Simulation summary

compound  symmetry  system  theory  remark  result
interstitial Re in amorphous Ta40W35Si25  -  optimized from starting points in the largest free-volume pockets, avg. over sites  PBEsol on r²SCAN geometries  not checked against measurements; a learned potential made the glass; the glass settled further at some sites  formation energy in the Re-rich limit (bulk Re reference) 0.78 eV
elementary step O3* → O2* + O* on Rh(211) precovered with 1.7 cyclopentadienyl groups per nm²  -  slab area 1.78 × 10⁻¹⁴ cm² per cell  rev-vdW-DF2  this method missed its lab check on clean surfaces' barriers; an adsorbed state may be short-lived; it may split as it lands; the search may have missed a lower arrangement of the layer; no saddle was found on the path  barrier along the proposed path, relative to the adsorbed reactant 0.00 eV
Be/Zr co-substituted wurtzite GaN with cation-site fractions of 25% Be and 25% Zr  -  no applied stress, one quasirandom Ga24Be12Zr12N48 supercell, lowest-energy route found for polarity inversion of 48 f.u., path unconstrained  LDA  not checked against measurements  energy barrier for polarization reversal 64.8 meV per formula unit
β-Ga2O3  C2/m  Al on Ga's site next to Ca on Ga's site, charge +1, spin 1, on the Ga site with 6 O at a mean 2.00 Å and the Ga site with 6 O at a mean 2.00 Å, about C1 symmetry, nucleus: O with 1 Ga at 1.92 Å, 1 Al at 1.96 Å and 1 Ca at 2.31 Å, 3.71 Å from the atom with the most spin  r²SCAN on HSE06 geometries  in a test radical the isotropic part was over 25% off the all-electron value  ¹⁷O Fermi contact term -43.4 MHz; uniaxial hyperfine constant b of the oxygen-17 nucleus (A∥ = a + 2b) -52.8 MHz
amorphous In-Ga-Zn oxide (In:Ga:Zn = 1:3:6)  -  Ga atom (bonded to 4 O at 1.81 to 1.87 Å), defect-free, quenched sample 8  LAK on r²SCAN geometries  such values missed their lab check; a learned potential made the glass  ⁷¹Ga quadrupolar coupling constant C_Q 18.0 MHz
TiN(001)/m-ZrO2(010)/TiN(001) stack with 5.5 extra O atoms per nm²  -  N atom (bonded to 5 Ti at 2.00 to 2.33 Å; 2.9 Å from the defect's centre; in the electrode's outer plane) at interstitial Cl (2.3 Å into the monoclinic ZrO2(010) from the electrode's outer plane) in a stack  PBEsol ΔSCF on r²SCAN geometries  atoms' shifts narrowly missed their lab check; one small model of the interface  change in the same atom's N 1s binding energy on introducing the defect -0.20 eV; N 1s binding-energy shift excluding final-state screening, vs. the same atom with no defect -0.19 eV; screening part of the defect-induced N 1s core-level shift (same atom, with vs. without the defect) -0.01 eV
bare Mo(110) slab  -  one impact of a neutral 75 eV Ar atom, normal incidence, impact parameter 0.87 Å to a topmost Mo and 0.84 Å to a second Mo 2.1 Å below the top, T = 0 K  r2SCAN  not checked against measurements; not converged with the k-mesh; one trajectory, not a mean  net impact-induced energy change after slab relaxation, counting departed species at rest and taking the unimpacted slab plus free projectile as zero 8.28 eV
bare Si0.5Ge0.5(100), with buckled dimers (p(2×2))  -  surface Si atom (bonded to Si and 2 Ge, and to As of the adsorbate; 0.7 Å below the adsorbate-free surface's top heavy atom) beside intact adsorbed AsH3, coverage 0.82 per nm²  HSE06 ΔSCF on r²SCAN+rVV10 geometries  its lab check passed, but had no case like this; one random arrangement of the alloy; at best metastable, as a reacted form is lower  Si 2p3/2 core ionization energy (relative to the vacuum level of the surface with no adsorbate, calibrated using one experimental peak) 104.75 eV; Si 2p3/2 CLS relative to the substrate component 0.53 eV
polar orthorhombic (Pca21) Hf0.25Zr0.75O2 with Si on 3.12% of the cation sites  -  stress-free, one quasi-random Zr24Hf7SiO64 cell, single domain, axis 1 the long one and 3 along the polarization as counted from fluorite  PBEsol  not checked against measurements  stiffness tensor element c11 331 GPa; stiffness tensor element c22 367 GPa; stiffness tensor element c33 368 GPa; stiffness tensor element c23 128 GPa; stiffness tensor element c13 105 GPa; stiffness tensor element c12 128 GPa
aqueous conversion of [Sc(C2H4NO2)2(H2O)3]⁺ (capped octahedral, singlet, ligand bound by 2 amine N and 2 carboxyl O) to [Sc(C2H4NO2)(C2H5NO2)(OH)(H2O)2]⁺ (pentagonal bipyramidal, singlet, ligand bound by 1 amine N and 3 carboxyl O, protonated at amine N)  -  balanced by liquid water; ligand, in any protonation state: glycinate  PBE0-D3(BJ)/SMD//B3LYP-D4 with no outer waters  not checked against measurements  standard Gibbs energy change (ΔG°, 25 °C) 4.6 kJ/mol
AlN (aluminum nitride)  -  (C_{N} + Ca_{Al}) complex, charge +1, spin 1/2, about Cs symmetry, nucleus: N with 3 Al at 1.90 to 1.94 Å and 1 Ca at 2.23 Å, with the most spin  PBEsol on HSE06 geometries  this charge is never the stable one  ¹⁴N isotropic hyperfine coupling constant 13.9 MHz; ¹⁴N anisotropic hyperfine constant b (A∥ = a + 2b) 24.5 MHz; C_Q(¹⁴N) 3.21 MHz; net unpaired spin inside the atomic Voronoi polyhedron 0.522 electrons
an O vacancy in amorphous Ga-Sn oxide (Ga:Sn = 1:1)  -  mean over sites, Fermi level at the conduction band minimum, against ½O2  HSE06  a learned potential made the glass; not checked against measurements; some of its traps are shallow in r2SCAN, and may ionise in a larger cell; at some sites another trap is over 1 eV lower  formation energy in charge state 0 3.17 eV
a-InGaZnO4 (cooling rate 3 K/ps)  -  O atom (bonded to 3 Ga; 2.99 Å from the defect) at an O vacancy with one H 2.2 Å away (charge -1; as H on metal; the missing O was bonded to 1 In, 1 Ga and 2 Zn; the metals nearest to the vacant site are Ga at 1.7 Å, Zn at 1.8 Å, Zn at 2.3 Å, In at 2.4 Å and Zn at 2.9 Å)  LAK on r²SCAN geometries  such values missed their lab check; a learned potential made the glass; metals trap two of the electrons, and in HSE06 such forms are almost never as stable as charge +1  nuclear quadrupole coupling constant C_Q of ¹⁷O 4.48 MHz
amorphous SiO2 surface bearing 4.1 OH groups per nm²  -  reaction O-H* + O-WCl5* → (O)2WCl4* + HCl (later ligand exchange; following O-H* + WCl6 → O-WCl5* + HCl; the grafted W is bonded to one O of the surface), slab model with a 1.45 nm² lateral cell  rev-vdW-DF2//r²SCAN+rVV10  r2SCAN+rVV10 missed its lab check on barriers; may be largely strain; one patch of a glass that a learned potential made  reaction barrier 1.75 eV; barrier for the back reaction of the adsorbed products 1.26 eV
gaseous FeCpEt(CO)2  -  name: dicarbonyl(cyclopentadienyl)(ethyl)iron  PBE0-D3(BJ)//ωB97X-D3(BJ)  not checked against measurements; the double hybrid and the other functionals disagree  adiabatic electron affinity E_ea 0.34 eV
single fluorine atom on the (211) face of tungsten  -  -  transition-state theory on r²SCAN+rVV10 with PBEsol's prefactor  this method missed its lab check on barriers; the program warned about an electronic state; the slab's magnetism may be an artefact  adatom hop rate per path along the easy diffusion direction at 25 °C 6e+06 s⁻¹; adatom hop rate per path along the easy diffusion direction at 100 °C 9.9e+07 s⁻¹; adatom hop rate per path along the easy diffusion direction at 250 °C 2.4e+09 s⁻¹; adatom hop rate per path along the easy diffusion direction at 400 °C 1.4e+10 s⁻¹
anatase TiO2 (I41/amd) with F on 3.12% of the O sites (1.8×10²¹ cm⁻³)  -  periodic array of neutral dopants, at the undoped r2SCAN lattice, no spin-orbit coupling  HSE06 on r²SCAN geometries  not checked against measurements  number of free electrons per dopant atom 1; calculated forbidden energy gap of the dopant-free host 3.605 eV
Al2O3/In0.5Ga0.5As(001) stack (cation-terminated substrate)  -  Ga dangling bond (backed by two As and one O) with added Cl (charge 0; 0.1 Å into the In0.5Ga0.5As from the interface; nearest its centre are Cl at 1.1 Å, Ga at 1.1 Å and O at 2.6 Å) in a stack  PBEsol on HSE06 geometries  atoms' shifts narrowly missed their lab check; one small model of the interface; the alloy is an ordered stand-in  initial-state As 3d binding energy shift due to the defect, for a single atom 4.3 Å from the defect centre -0.04 eV; initial-state O 1s binding energy shift due to the defect, for a single atom 4.4 Å from the defect centre -0.04 eV; initial-state In 3d binding energy shift due to the defect, for a single atom 4.5 Å from the defect centre 0.08 eV; initial-state Al 2p binding energy shift due to the defect, for a single atom 4.6 Å from the defect centre -0.02 eV; initial-state O 1s binding energy shift due to the defect, for a single atom 4.7 Å from the defect centre 0.03 eV; initial-state Ga 2p binding energy shift due to the defect, for a single atom 4.9 Å from the defect centre 0.05 eV
gas-phase dissociative ionization e⁻ + Co(CO)(NO)(NMe3) → Co(CO)(NMe3)⁺ + NO + 2 e⁻  -  -  B2GP-PLYP-D3(BJ)//ωB97X-D3(BJ)  not checked against measurements; the double hybrid and the other functionals disagree  E_th (thermochemical, 0 K) 6.50 eV
hexagonal Ru  P63/mmc, No. 194  iodine atoms randomly occupying ruthenium lattice sites, concentration of 3.1 per 100 host sites  PBEsol  -  rms displacement u_rms of atoms from their lattice sites 0.06 Å; peak principal strain w.r.t. the perfect crystal of equal volume, any cell, error up to 2 percentage points 0.2 %
trigonal intermetallic Cu2Al3  P-3m1, No. 164  freestanding [10-10]-oriented nanowire, 0.99 nm in diameter,, 38-atom Al22Cu16 repeat unit, axial transport at 300 K  PBEsol on rescaled r²SCAN geometries  not checked against measurements; run without spin, though it may be magnetic  ballistic conductance G_b 5.40 G₀; area-normalized ballistic conductance 0.539 ×10¹⁵ S/m²; (G_bal/A)/(G_bal/A)_bulk 0.911; conductivity ratio σ/σ_bulk assuming equal, constant relaxation times 0.281
SiF adsorbed on Ir(100)  -  slab area 1.19 × 10⁻¹⁴ cm² per cell  rev-vdW-DF2  -  WF at 11.8 per nm² 6.30 eV; average net Bader charge on each adsorbate at 11.8 nm^-2 1.23 e
amorphous In-Ga mixed oxide with a molar In-to-Ga ratio of 1:5  -  Ga atom (neighbours O at 1.79, 1.83, 1.85 and 1.90 Å; nearest metal Ga at 2.89 Å; 3.77 Å from the defect) at an O vacancy holding one H (charge 0; as H on metal; the missing O was bonded to 1 In and 2 Ga; nearest metals Ga at 1.7 Å, In at 1.9 Å, Ga at 2.3 Å, Ga at 3.3 Å and In at 3.4 Å)  HSE06 on r²SCAN geometries  a learned potential made the glass; this form is never the stable one in HSE06  N_s↑ − N_s↓ in the atom's PAW sphere 0.004 electrons; p-orbital spin population in the atom's PAW sphere 0.004 electrons; d-projected spin population within the atomic PAW sphere 0.001 electrons
amorphous Ga-Zn mixed oxide with a molar Ga-to-Zn ratio of 1:5  -  H atom (neighbours Zn at 1.63 Å (which has 3 O), Zn at 1.71 Å (3 O); nearest O at 2.49 and 2.79 Å) at an O vacancy holding one H (charge 0; as H on metal; the missing O was bonded to 5 Zn; nearest metals Zn at 2.0 Å, Zn at 2.2 Å, Zn at 2.2 Å, Zn at 2.4 Å and Zn at 2.5 Å)  HSE06 on r²SCAN geometries  not checked against measurements; a learned potential made the glass; it may ionize in a larger cell; this form is never the stable one in HSE06  ¹H a_iso 41.5 MHz; A_min(¹H) (hyperfine principal value of smallest magnitude) 38.1 MHz; ¹H hyperfine coupling tensor principal component (intermediate in magnitude) 38.4 MHz; ¹H hyperfine interaction along the principal axis of strongest coupling 48.0 MHz